Q: What does HSE06 give for a complex of a Mg-on-Al substitution and a F-on-O substitution in rhombohedral lanthanum aluminium oxide (remark: a level of F_O–Mg_Al may be missing; shallow levels aren't counted)?
A: The highest stable charge is 2 e and the lowest stable charge is 0 e.